Relaxed structures from a DFT study of Cr on Zr's site at the coherent twin boundary through the cations on (111) in ZrN (Fm-3m)

They can include metastable forms and reference structures, such as a clean host or a free molecule. Learned potentials proposed many of the starting structures, and made any amorphous part.

A guest at one site (CrN126Zr125, net moment 3.4 μB), relaxed in r2SCAN:
252
Lattice="9.7285 0 0 -4.8643 8.4252 0 0 0 37.2119" pbc="T T T"
Zr 1.621 0.936 1.273
Zr 4.864 0.939 1.278
Zr 8.108 0.939 1.278
Zr -0.002 3.743 1.278
Zr 3.245 3.743 1.278
Zr 6.486 3.745 1.275
Zr -1.624 6.552 1.278
Zr 1.621 6.553 1.267
Zr 4.867 6.552 1.278
N 0.002 1.871 2.596
N 3.24 1.871 2.596
N 6.486 1.871 2.589
N -1.62 4.681 2.589
N 1.621 4.677 2.586
N 4.863 4.681 2.589
N -3.243 7.492 2.596
N -0.003 7.491 2.586
N 3.246 7.491 2.586
Zr 0.003 0.002 3.919
Zr 3.24 0.002 3.919
Zr 1.621 2.805 3.919
Zr 4.87 2.812 3.913
Zr 8.101 2.812 3.913
Zr 0.004 5.619 3.906
Zr 3.238 5.619 3.906
Zr 6.486 5.61 3.913
Zr 1.621 8.42 3.906
N 1.621 6.553 5.232
N 1.621 0.936 5.272
N 4.856 0.943 5.264
N 8.116 0.943 5.264
N -0.002 3.733 5.264
N 3.245 3.733 5.264
N 6.486 3.745 5.266
N -1.632 6.557 5.264
N 4.875 6.557 5.264
Zr 1.621 4.702 6.549
Zr 0.019 7.478 6.549
Zr 3.224 7.478 6.549
Zr 0.019 1.861 6.609
Zr 3.223 1.861 6.609
Zr 6.486 1.872 6.566
Zr -1.621 4.681 6.566
Zr 4.864 4.681 6.566
Zr -3.243 7.511 6.609
N 6.486 0 7.848
N 1.621 2.866 7.827
N 0 5.617 7.848
N 3.243 5.617 7.848
N -1.571 8.396 7.827
N 4.814 8.396 7.827
N -1.612 2.803 7.854
N 4.855 2.803 7.854
N -3.243 5.627 7.854
Cr 1.621 0.936 9.247
Zr 4.853 0.917 9.247
Zr 8.118 0.917 9.247
Zr 0.022 3.744 9.247
Zr 3.221 3.744 9.247
Zr 6.486 3.745 9.247
Zr -1.611 6.572 9.247
Zr 1.621 6.553 9.247
Zr 4.854 6.572 9.247
N 6.486 0 10.646
N -1.612 2.803 10.64
N 4.855 2.803 10.64
N -3.243 5.627 10.64
N 0 5.617 10.646
N 3.243 5.617 10.646
N 1.621 2.866 10.667
N -1.571 8.396 10.667
N 4.814 8.396 10.667
Zr 0.019 1.861 11.885
Zr 3.223 1.861 11.885
Zr 6.486 1.872 11.928
Zr -1.621 4.681 11.928
Zr 1.621 4.702 11.945
Zr 4.864 4.681 11.928
Zr -3.243 7.511 11.885
Zr 0.019 7.478 11.945
Zr 3.224 7.478 11.945
N 1.621 0.936 13.222
N 4.856 0.943 13.23
N 8.116 0.943 13.23
N -0.002 3.733 13.23
N 3.245 3.733 13.23
N 6.486 3.745 13.228
N -1.632 6.557 13.23
N 4.875 6.557 13.23
N 1.621 6.553 13.262
Zr 0.003 0.002 14.575
Zr 3.24 0.002 14.575
Zr 1.621 2.805 14.575
Zr 4.87 2.812 14.581
Zr 8.101 2.812 14.581
Zr 0.004 5.619 14.588
Zr 3.238 5.619 14.588
Zr 6.486 5.61 14.581
Zr 1.621 8.42 14.588
N 0.002 1.871 15.898
N 3.24 1.871 15.898
N 6.486 1.871 15.905
N -1.62 4.681 15.905
N 1.621 4.677 15.908
N 4.863 4.681 15.905
N -3.243 7.492 15.898
N -0.003 7.491 15.908
N 3.246 7.491 15.908
Zr 1.621 0.936 17.221
Zr 4.864 0.939 17.216
Zr 8.108 0.939 17.216
Zr -0.002 3.743 17.216
Zr 3.245 3.743 17.216
Zr 6.486 3.745 17.219
Zr -1.624 6.552 17.216
Zr 1.621 6.553 17.227
Zr 4.867 6.552 17.216
N 6.486 0.001 18.545
N -1.622 2.808 18.548
N 1.621 2.81 18.545
N 4.864 2.808 18.548
N -3.243 5.617 18.548
N -0.001 5.616 18.545
N 3.244 5.616 18.545
N -1.62 8.424 18.545
N 4.863 8.424 18.545
Zr 0.001 1.872 19.874
Zr 3.242 1.872 19.874
Zr 6.486 1.87 19.875
Zr -1.62 4.682 19.875
Zr 1.621 4.68 19.877
Zr 4.863 4.682 19.875
Zr -3.243 7.49 19.874
Zr -0.001 7.489 19.877
Zr 3.244 7.489 19.877
N 1.621 0.936 21.19
N 4.863 0.937 21.189
N 8.108 0.937 21.189
N 0 3.743 21.189
N 3.243 3.743 21.189
N 6.486 3.745 21.186
N -1.623 6.553 21.189
N 1.621 6.553 21.188
N 4.865 6.553 21.189
Zr 3.244 -0.001 22.509
Zr 6.486 0 22.51
Zr 9.727 -0.001 22.509
Zr -1.622 2.809 22.51
Zr 1.621 2.81 22.509
Zr 4.865 2.809 22.51
Zr -3.243 5.616 22.51
Zr 0 5.617 22.51
Zr 3.243 5.617 22.51
N 0.001 1.872 23.861
N 3.242 1.872 23.861
N 6.486 1.872 23.862
N -1.621 4.681 23.862
N 1.621 4.68 23.863
N 4.864 4.681 23.862
N -3.243 7.49 23.861
N -0.001 7.489 23.863
N 3.244 7.489 23.863
Zr 1.621 0.936 25.171
Zr 4.865 0.936 25.171
Zr 8.107 0.936 25.171
Zr -0.001 3.745 25.171
Zr 3.243 3.745 25.171
Zr 6.486 3.745 25.169
Zr -1.621 6.552 25.171
Zr 1.621 6.553 25.169
Zr 4.864 6.552 25.171
N 0 0 26.45
N 3.243 0 26.45
N 6.486 0 26.451
N -1.622 2.809 26.451
N 1.621 2.809 26.45
N 4.865 2.809 26.451
N -3.243 5.616 26.451
N 0 5.617 26.451
N 3.243 5.617 26.451
Zr 0 1.872 27.853
Zr 3.243 1.872 27.853
Zr 6.486 1.872 27.853
Zr -1.621 4.681 27.853
Zr 1.621 4.681 27.853
Zr 4.864 4.681 27.853
Zr -3.243 7.489 27.853
Zr 0 7.489 27.853
Zr 3.243 7.489 27.853
N 0 0 29.256
N 3.243 0 29.256
N 6.486 0 29.255
N -1.622 2.809 29.255
N 1.621 2.809 29.256
N 4.865 2.809 29.255
N -3.243 5.616 29.255
N 0 5.617 29.255
N 3.243 5.617 29.255
Zr 1.621 0.936 30.535
Zr 4.865 0.936 30.535
Zr 8.107 0.936 30.535
Zr -0.001 3.745 30.535
Zr 3.243 3.745 30.535
Zr 6.486 3.745 30.537
Zr -1.621 6.552 30.535
Zr 1.621 6.553 30.536
Zr 4.864 6.552 30.535
N 0.001 1.872 31.845
N 3.242 1.872 31.845
N 6.486 1.872 31.844
N -1.621 4.681 31.844
N 1.621 4.68 31.843
N 4.864 4.681 31.844
N -3.243 7.49 31.845
N -0.001 7.489 31.843
N 3.244 7.489 31.843
Zr 3.244 -0.001 33.197
Zr 6.486 0 33.196
Zr 9.727 -0.001 33.197
Zr -1.622 2.809 33.196
Zr 1.621 2.81 33.197
Zr 4.865 2.809 33.196
Zr -3.243 5.616 33.196
Zr 0 5.617 33.196
Zr 3.243 5.617 33.196
N 1.621 0.936 34.516
N 4.863 0.937 34.517
N 8.108 0.937 34.517
N 0 3.743 34.517
N 3.243 3.743 34.517
N 6.486 3.745 34.52
N -1.623 6.553 34.517
N 1.621 6.553 34.518
N 4.865 6.553 34.517
Zr 0.001 1.872 35.832
Zr 3.242 1.872 35.832
Zr 6.486 1.87 35.831
Zr -1.62 4.682 35.831
Zr 1.621 4.68 35.829
Zr 4.863 4.682 35.831
Zr -3.243 7.49 35.832
Zr -0.001 7.489 35.829
Zr 3.244 7.489 35.829
N 6.486 0.001 37.16
N -1.622 2.808 37.158
N 1.621 2.81 37.161
N 4.864 2.808 37.158
N -3.243 5.617 37.158
N -0.001 5.616 37.16
N 3.244 5.616 37.16
N -1.62 8.424 37.161
N 4.863 8.424 37.161

A guest at one site (CrN126Zr125, net moment 2.6 μB), relaxed in r2SCAN:
252
Lattice="9.7285 0 0 -4.8643 8.4252 0 0 0 37.2119" pbc="T T T"
Zr 1.621 0.938 1.275
Zr 4.863 0.938 1.278
Zr 8.109 0.938 1.278
Zr -0.001 3.746 1.276
Zr 3.244 3.746 1.276
Zr 6.486 3.749 1.274
Zr -1.622 6.553 1.276
Zr 1.621 6.554 1.268
Zr 4.865 6.553 1.276
N 0.001 1.874 2.592
N 3.242 1.874 2.592
N 6.486 1.874 2.586
N -1.619 4.68 2.591
N 1.621 4.681 2.591
N 4.862 4.68 2.591
N -3.243 7.491 2.593
N -0.001 7.493 2.588
N 3.244 7.493 2.588
Zr 0.002 0.003 3.918
Zr 3.241 0.003 3.918
Zr 6.486 -0.001 3.913
Zr 1.621 2.804 3.917
Zr 4.867 2.806 3.915
Zr 8.104 2.806 3.915
Zr -0.001 5.625 3.91
Zr 3.244 5.625 3.91
Zr 6.486 5.612 3.912
N 1.621 6.568 5.245
N 1.621 0.935 5.268
N 4.851 0.94 5.267
N 8.12 0.94 5.267
N 0.002 3.74 5.26
N 3.24 3.74 5.26
N 6.486 3.744 5.261
N -1.624 6.55 5.263
N 4.866 6.55 5.263
Zr 1.621 4.71 6.546
Zr 0.028 1.873 6.601
Zr 3.215 1.873 6.601
Zr 6.486 1.868 6.561
Zr -1.62 4.67 6.567
Zr 4.863 4.67 6.567
Zr -3.243 7.487 6.567
Zr 0.006 7.486 6.562
Zr 3.237 7.486 6.562
N 1.621 2.867 7.817
N -0.003 5.615 7.847
N 3.245 5.615 7.847
N 6.486 5.6 7.846
N 0.018 0 7.865
N 3.225 0 7.865
N -1.603 2.796 7.857
N 4.846 2.796 7.857
N 1.621 8.424 7.855
Cr 1.621 0.532 9.246
Zr 4.863 0.916 9.246
Zr 8.109 0.916 9.246
Zr 0.036 3.742 9.246
Zr 3.207 3.742 9.246
Zr 6.486 3.722 9.246
Zr -1.626 6.539 9.246
Zr 1.621 6.546 9.246
Zr 4.869 6.539 9.246
N 0.018 0 10.627
N 3.225 0 10.627
N -1.603 2.796 10.636
N 4.846 2.796 10.636
N -0.003 5.615 10.645
N 3.245 5.615 10.645
N 6.486 5.6 10.646
N 1.621 8.424 10.637
N 1.621 2.867 10.675
Zr 0.028 1.873 11.891
Zr 3.215 1.873 11.891
Zr 6.486 1.868 11.931
Zr -1.62 4.67 11.926
Zr 1.621 4.71 11.946
Zr 4.863 4.67 11.926
Zr -3.243 7.487 11.926
Zr 0.006 7.486 11.931
Zr 3.237 7.486 11.931
N 1.621 0.935 13.224
N 4.851 0.94 13.226
N 8.12 0.94 13.226
N 0.002 3.74 13.233
N 3.24 3.74 13.233
N 6.486 3.744 13.232
N -1.624 6.55 13.23
N 1.621 6.568 13.248
N 4.866 6.55 13.23
Zr 0.002 0.003 14.574
Zr 3.241 0.003 14.574
Zr 6.486 -0.001 14.579
Zr 1.621 2.804 14.576
Zr 4.867 2.806 14.577
Zr 8.104 2.806 14.577
Zr -0.001 5.625 14.582
Zr 3.244 5.625 14.582
Zr 6.486 5.612 14.58
N 0.001 1.874 15.901
N 3.242 1.874 15.901
N 6.486 1.874 15.906
N -1.619 4.68 15.902
N 1.621 4.681 15.901
N 4.862 4.68 15.902
N -3.243 7.491 15.899
N -0.001 7.493 15.905
N 3.244 7.493 15.905
Zr 1.621 0.938 17.217
Zr 4.863 0.938 17.215
Zr 8.109 0.938 17.215
Zr -0.001 3.746 17.216
Zr 3.244 3.746 17.216
Zr 6.486 3.749 17.218
Zr -1.622 6.553 17.217
Zr 1.621 6.554 17.224
Zr 4.865 6.553 17.217
N -0.001 0.002 18.545
N 3.244 0.002 18.545
N 6.486 0.004 18.543
N -1.622 2.808 18.545
N 1.621 2.809 18.544
N 4.865 2.808 18.545
N -3.243 5.619 18.547
N -0.001 5.618 18.545
N 3.244 5.618 18.545
Zr 0 1.874 19.875
Zr 3.243 1.874 19.875
Zr 6.486 1.873 19.874
Zr -1.62 4.682 19.873
Zr 1.621 4.682 19.873
Zr 4.863 4.682 19.873
Zr -3.243 7.49 19.872
Zr 0.001 7.49 19.876
Zr 3.242 7.49 19.876
N 1.621 0.937 21.187
N 4.863 0.937 21.188
N 8.108 0.937 21.188
N 0.001 3.746 21.188
N 3.242 3.746 21.188
N 6.486 3.747 21.186
N -1.622 6.555 21.187
N 1.621 6.554 21.187
N 4.865 6.555 21.187
Zr 0 0.001 22.509
Zr 3.242 0.001 22.509
Zr 6.486 0.002 22.508
Zr -1.623 2.81 22.508
Zr 1.621 2.81 22.508
Zr 4.865 2.81 22.508
Zr -3.243 5.619 22.51
Zr 0 5.619 22.508
Zr 3.243 5.619 22.508
N 0 1.875 23.861
N 3.243 1.875 23.861
N 6.486 1.874 23.862
N -1.621 4.681 23.86
N 1.621 4.681 23.862
N 4.864 4.681 23.86
N -3.243 7.491 23.86
N 0.001 7.491 23.861
N 3.242 7.491 23.861
Zr 1.621 0.936 25.17
Zr 4.864 0.937 25.169
Zr 8.107 0.937 25.169
Zr -0.001 3.746 25.17
Zr 3.244 3.746 25.17
Zr 6.486 3.747 25.169
Zr -1.622 6.554 25.169
Zr 1.621 6.555 25.17
Zr 4.865 6.554 25.169
N 0 0.002 26.45
N 3.243 0.002 26.45
N 6.486 0.002 26.45
N -1.622 2.81 26.449
N 1.621 2.81 26.449
N 4.865 2.81 26.449
N 0 5.618 26.449
N 3.243 5.618 26.449
N -3.243 5.618 26.45
Zr 0 1.874 27.852
Zr 3.243 1.874 27.852
Zr 6.486 1.874 27.852
Zr -1.621 4.683 27.852
Zr 1.621 4.682 27.852
Zr 4.864 4.683 27.852
Zr -3.243 7.49 27.852
Zr 0 7.491 27.852
Zr 3.243 7.491 27.852
N 0 0.002 29.254
N 3.243 0.002 29.254
N 6.486 0.002 29.255
N -1.622 2.81 29.255
N 1.621 2.81 29.255
N 4.865 2.81 29.255
N -3.243 5.618 29.254
N 0 5.618 29.255
N 3.243 5.618 29.255
Zr 1.621 0.936 30.535
Zr 4.864 0.937 30.535
Zr 8.107 0.937 30.535
Zr -0.001 3.746 30.534
Zr 3.244 3.746 30.534
Zr 6.486 3.747 30.536
Zr -1.622 6.554 30.536
Zr 1.621 6.555 30.534
Zr 4.865 6.554 30.536
N 0 1.875 31.843
N 3.243 1.875 31.843
N 6.486 1.874 31.842
N -1.621 4.681 31.844
N 1.621 4.681 31.842
N 4.864 4.681 31.844
N -3.243 7.491 31.844
N 0.001 7.491 31.843
N 3.242 7.491 31.843
Zr 0 0.001 33.195
Zr 3.242 0.001 33.195
Zr 6.486 0.002 33.197
Zr -1.623 2.81 33.196
Zr 1.621 2.81 33.196
Zr 4.865 2.81 33.196
Zr -3.243 5.619 33.195
Zr 0 5.619 33.196
Zr 3.243 5.619 33.196
N 1.621 0.937 34.518
N 4.863 0.937 34.517
N 8.108 0.937 34.517
N 0.001 3.746 34.517
N 3.242 3.746 34.517
N 6.486 3.747 34.518
N -1.622 6.555 34.518
N 1.621 6.554 34.517
N 4.865 6.555 34.518
Zr 0 1.874 35.83
Zr 3.243 1.874 35.83
Zr 6.486 1.873 35.831
Zr -1.62 4.682 35.831
Zr 1.621 4.682 35.832
Zr 4.863 4.682 35.831
Zr -3.243 7.49 35.832
Zr 0.001 7.49 35.829
Zr 3.242 7.49 35.829
N -0.001 0.002 37.16
N 3.244 0.002 37.16
N 6.486 0.004 37.161
N -1.622 2.808 37.16
N 1.621 2.809 37.16
N 4.865 2.808 37.16
N -3.243 5.619 37.158
N -0.001 5.618 37.159
N 3.244 5.618 37.159

A guest at one site (CrN126Zr125, net moment 2.8 μB), relaxed in r2SCAN:
252
Lattice="9.7285 0 0 -4.8643 8.4252 0 0 0 37.2119" pbc="T T T"
Zr 1.626 0.942 1.289
Zr 4.857 0.942 1.289
Zr 8.105 0.941 1.293
Zr -0.003 3.748 1.288
Zr 3.241 3.741 1.289
Zr 6.485 3.748 1.287
Zr -1.623 6.554 1.287
Zr 1.617 6.554 1.293
Zr 4.865 6.554 1.293
N 0.005 1.873 2.607
N 3.241 1.875 2.607
N 6.478 1.873 2.608
N -1.623 4.683 2.601
N 1.625 4.678 2.608
N 4.858 4.678 2.608
N -3.243 7.498 2.607
N -0.003 7.498 2.608
N 3.241 7.492 2.587
Zr 3.241 0.011 3.926
Zr -1.623 2.812 3.921
Zr 1.627 2.807 3.926
Zr 4.856 2.807 3.926
Zr -3.244 5.619 3.921
Zr -0.002 5.619 3.92
Zr 3.241 5.647 3.907
Zr 1.644 8.414 3.907
Zr 4.839 8.414 3.908
N 8.105 0.945 5.269
N 1.674 0.97 5.294
N 4.808 0.97 5.294
N 0.003 3.745 5.268
N 3.241 3.684 5.294
N 6.48 3.745 5.268
N -1.623 6.56 5.268
N 1.615 6.553 5.269
N 4.868 6.552 5.269
Cr 3.241 1.875 6.548
Zr 0.021 1.876 6.575
Zr 6.462 1.876 6.576
Zr -1.623 4.683 6.579
Zr 1.63 4.663 6.576
Zr 4.852 4.664 6.576
Zr -3.233 7.511 6.576
Zr -0.013 7.511 6.576
Zr 3.241 7.492 6.567
N 0.001 0.004 7.843
N 6.481 0.004 7.843
N 3.241 0.087 7.796
N 1.693 2.769 7.796
N 4.789 2.769 7.796
N 8.106 2.809 7.843
N 0.001 5.621 7.843
N 3.241 5.616 7.843
N 6.482 5.621 7.843
Zr 1.63 0.945 9.227
Zr 4.852 0.945 9.227
Zr 8.106 0.94 9.237
Zr 3.241 3.735 9.227
Zr -0.009 3.751 9.249
Zr 6.491 3.751 9.249
Zr -1.623 6.547 9.249
Zr 1.619 6.555 9.237
Zr 4.864 6.555 9.237
N -0.001 0.003 10.644
N 6.483 0.003 10.644
N -1.623 2.814 10.642
N 1.616 2.813 10.63
N 4.866 2.813 10.63
N -3.242 5.618 10.642
N -0.004 5.618 10.642
N 3.241 5.618 10.644
N -1.623 8.423 10.63
Zr 0 1.874 11.915
Zr 3.241 1.875 11.907
Zr 6.483 1.874 11.915
Zr -1.623 4.683 11.933
Zr 1.621 4.683 11.915
Zr 4.862 4.683 11.915
Zr -3.244 7.493 11.915
Zr -0.002 7.493 11.915
Zr 3.241 7.492 11.925
N 1.619 0.939 13.226
N 4.863 0.939 13.226
N 8.105 0.94 13.228
N 0 3.746 13.229
N 3.241 3.747 13.226
N 6.482 3.746 13.229
N -1.623 6.558 13.229
N 1.619 6.555 13.228
N 4.864 6.555 13.228
Zr -0.001 0.003 14.583
Zr 3.241 0.001 14.581
Zr 6.484 0.003 14.583
Zr 1.619 2.812 14.581
Zr 4.864 2.812 14.581
Zr 8.105 2.808 14.583
Zr 0.001 5.621 14.583
Zr 3.241 5.619 14.583
Zr 6.481 5.621 14.583
N -0.001 1.875 15.904
N 3.241 1.875 15.9
N 6.483 1.875 15.904
N -1.623 4.683 15.901
N 1.62 4.683 15.904
N 4.863 4.683 15.904
N -3.244 7.492 15.904
N -0.002 7.492 15.904
N 3.241 7.492 15.902
Zr 1.62 0.939 17.215
Zr 4.862 0.939 17.215
Zr 8.105 0.939 17.216
Zr -0.002 3.747 17.218
Zr 3.241 3.747 17.215
Zr 6.484 3.747 17.218
Zr -1.623 6.556 17.218
Zr 1.619 6.555 17.216
Zr 4.863 6.555 17.216
N -0.002 0.002 18.546
N 3.241 0.003 18.546
N 6.484 0.002 18.546
N -1.623 2.811 18.547
N 1.62 2.811 18.546
N 4.862 2.811 18.546
N -3.245 5.619 18.547
N -0.002 5.619 18.547
N 3.241 5.62 18.546
Zr -0.002 1.875 19.876
Zr 3.241 1.875 19.876
Zr 6.484 1.875 19.877
Zr -1.623 4.683 19.876
Zr 1.62 4.683 19.877
Zr 4.863 4.683 19.876
Zr -3.245 7.492 19.877
Zr -0.002 7.492 19.877
Zr 3.241 7.492 19.878
N 1.62 0.939 21.19
N 4.863 0.939 21.19
N 8.106 0.939 21.19
N -0.002 3.747 21.19
N 3.241 3.747 21.19
N 6.484 3.747 21.19
N -1.623 6.555 21.19
N 1.62 6.556 21.19
N 4.863 6.556 21.19
Zr -0.002 0.003 22.512
Zr 3.241 0.003 22.512
Zr 6.484 0.003 22.512
Zr -1.623 2.811 22.512
Zr 1.62 2.811 22.512
Zr 4.862 2.811 22.512
Zr -3.244 5.619 22.512
Zr -0.002 5.619 22.512
Zr 3.241 5.619 22.512
N -0.001 1.875 23.865
N 3.241 1.875 23.866
N 6.484 1.875 23.865
N -1.623 4.683 23.865
N 1.62 4.683 23.865
N 4.862 4.683 23.865
N -3.245 7.492 23.865
N -0.002 7.492 23.865
N 3.241 7.492 23.865
Zr 1.62 0.939 25.174
Zr 4.863 0.939 25.174
Zr 8.105 0.939 25.174
Zr -0.002 3.747 25.174
Zr 3.241 3.747 25.174
Zr 6.484 3.747 25.174
Zr -1.623 6.555 25.174
Zr 1.62 6.555 25.174
Zr 4.863 6.555 25.174
N -0.002 0.003 26.456
N 3.241 0.003 26.456
N 6.484 0.003 26.456
N -1.623 2.811 26.456
N 1.62 2.811 26.456
N 4.862 2.811 26.456
N -3.244 5.619 26.456
N -0.002 5.619 26.456
N 3.241 5.62 26.456
Zr -0.002 1.875 27.859
Zr 3.241 1.875 27.86
Zr 6.484 1.875 27.859
Zr -1.623 4.683 27.859
Zr 1.62 4.684 27.859
Zr 4.863 4.684 27.859
Zr -3.245 7.491 27.859
Zr -0.001 7.491 27.859
Zr 3.241 7.492 27.859
N -0.002 0.002 29.261
N 3.241 0.002 29.263
N 6.485 0.002 29.262
N -1.623 2.811 29.261
N 1.62 2.811 29.263
N 4.863 2.811 29.263
N -3.244 5.619 29.261
N -0.002 5.619 29.261
N 3.241 5.62 29.262
Zr 1.617 0.937 30.54
Zr 4.865 0.937 30.539
Zr 8.106 0.94 30.543
Zr -0.002 3.747 30.541
Zr 3.241 3.75 30.54
Zr 6.484 3.747 30.541
Zr -1.623 6.555 30.541
Zr 1.618 6.555 30.542
Zr 4.864 6.555 30.542
N 0.001 1.874 31.851
N 3.241 1.875 31.853
N 6.482 1.874 31.851
N -1.623 4.683 31.855
N 1.621 4.682 31.851
N 4.861 4.681 31.851
N -3.244 7.494 31.851
N -0.002 7.494 31.851
N 3.241 7.492 31.852
Zr -0.001 0.003 33.206
Zr 6.484 0.003 33.206
Zr 1.616 2.813 33.207
Zr 4.867 2.813 33.207
Zr 8.106 2.807 33.206
Zr 0.002 5.621 33.206
Zr 3.241 5.619 33.206
Zr 6.481 5.621 33.206
Zr -1.623 8.423 33.207
N 1.62 0.939 34.525
N 4.863 0.939 34.524
N 8.105 0.942 34.528
N -0.003 3.748 34.528
N 3.241 3.747 34.524
N 6.486 3.748 34.528
N -1.623 6.554 34.528
N 1.617 6.554 34.528
N 4.865 6.554 34.528
Zr 0 1.875 35.84
Zr 3.241 1.875 35.841
Zr 6.482 1.875 35.841
Zr -1.623 4.683 35.84
Zr 1.621 4.682 35.841
Zr 4.862 4.682 35.841
Zr -3.244 7.493 35.84
Zr -0.002 7.493 35.841
Zr 3.241 7.492 35.828
N 3.241 0 37.17
N 6.486 0.001 37.171
N 9.725 0.001 37.171
N 1.618 2.812 37.17
N 4.865 2.812 37.17
N 8.106 2.808 37.167
N 0.001 5.621 37.167
N 3.241 5.622 37.171
N 6.482 5.621 37.167
